Compound	Space group	Case	Functional	Remark	Specific surface energy [J m⁻²]
Al2Pt2MgCa	P-3m1	(10-10) surface plane, t_film = 11.4 Å	DFT (PBEsol)	-	1.75
Al5Ru6Mo	Immm	(001) surface plane, t_film = 19.0 Å	vdW-DF3-opt2	doubtful: it includes the strain energy of another functional's geometry	2.53
Pd2Co3Fe	P-3m1	(11-20) surface plane, t_film = 7.8 Å	DFT (r2SCAN)	-	1.95
Zn2Pb3S2Te3	Cm	(010) surface plane, t_film = 6.1 Å	hybrid DFT (HSE06)	-	0.35
Nb4Ti	C2/m	(110) surface plane, t_film = 13.0 Å	N12	doubtful: it includes the strain energy of another functional's geometry	2.59
In2CuSe3Cl	Cm	(010) surface plane, t_film = 4.1 Å	SevenNet-l3i5 (machine-learned potential)	-	0.27
LaCa4Se5	I4/mmm	(001) surface plane, t_film = 14.8 Å	HISS	doubtful: it includes the strain energy of another functional's geometry	0.43
Fe2BaH6	P6/mmm	(10-11) surface plane, t_film = 9.2 Å	DFT (r2SCAN)	-	0.65
AlTa2	I41/amd	(001) surface plane, t_film = 6.5 Å	hybrid DFT (HSE06)	doubtful: it includes the strain energy of another functional's geometry	2.27
KInGe2O6	C2/c	(001) surface, 10.9 Å film	hybrid DFT (HSE06)	-	1.02
GaAu4Hf	Cmmm	(100) surface plane, t_film = 4.9 Å	DFT (PBEsol)	-	1.08
InAlPAs	Pmn21	(100) surface, 10.2 Å film	PET-OMat-S (machine-learned potential)	-	0.65
Nb3TiC2N2	I4/mmm	(100) surface plane, t_film = 8.8 Å	hybrid DFT (HSE06)	doubtful: it includes the strain energy of another functional's geometry	1.51
Zn3BeSe4	R3m	(11-20) surface plane, t_film = 3.9 Å	r2SCAN+rVV10	-	0.44
Mg2GeO4	Fddd	(001) surface, 13.5 Å film	DFT (PBEsol)	-	1.08
LiCaAs	Pnma	(001) surface, 3.9 Å film	PET-OMAD-S (machine-learned potential)	-	0.73
PdNa2H6	Fm-3m	(111) surface plane, t_film = 8.3 Å	DFT (r2SCAN)	-	0.21
NiRhSi4	R-3m	(11-20) surface plane, t_film = 7.8 Å	PET-OMat-S (machine-learned potential)	-	1.21
AlRu3Ta4	P4/mmm	(110) surface plane, t_film = 8.5 Å	HSEsol	doubtful: it includes the strain energy of another functional's geometry	2.30
Ti3Ir2Ge3	P-62m	(10-10) surface, 6.1 Å film	r2SCAN+SOC	-	2.11
Fe4Co	Fmmm	(010) surface, 7.9 Å film	HSEsol	doubtful: it includes the strain energy of another functional's geometry	2.57
AlNi3	Pmmn	(100) surface plane, t_film = 4.0 Å	PET-OMat-S (machine-learned potential)	-	1.83
Nb4SbSe8	F-43m	(001) surface plane, t_film = 10.6 Å	DFT (r2SCAN)	-	0.26
In4S3Se3	C2	(100) surface plane, t_film = 19.6 Å	hybrid DFT (HSE06)	-	0.31
HfTaC2	P4/nmm	(001) surface, 9.0 Å film	hybrid DFT (HSE06)	doubtful: it includes the strain energy of another functional's geometry	1.80
B2 KF	-	(110) surface plane, t_film = 13.5 Å	DFT (r2SCAN)	-	0.38
AgPd2Mg7	P3m1	(11-20) surface plane, t_film = 9.2 Å	MACE-MPA-0 (machine-learned potential)	-	0.63
RuP3	P-1	(001) surface plane, t_film = 10.9 Å	DFT (PBEsol)	-	1.95
Mo3Ti4	R-3m	(10-11) surface plane, t_film = 11.3 Å	r2SCAN+SOC	doubtful: it includes the strain energy of another functional's geometry	2.33
Cd2MgSe3	Imm2	(010) surface plane, t_film = 19.2 Å	DFT (r2SCAN)	-	0.38
Cd4SnS3Te2	R3m	(11-20) surface, 8.3 Å film	DFT (r2SCAN)	doubtful: the cells may differ in a second way, such as a distortion that only some of them made, so their differences needn't come from the stated change	0.14
Mo5W4Zr	P4/mmm	(110) surface plane, t_film = 6.7 Å	DFT (PBEsol)	-	3.16